r²SCAN+rVV10 run on KPb3(B3O6)(SO4)2 (#143) finished: mass per unit volume = 4.85 g/cm³, decomposition energy (negative if stable) = 129 meV/atom, E_coh = 5.16 eV/atom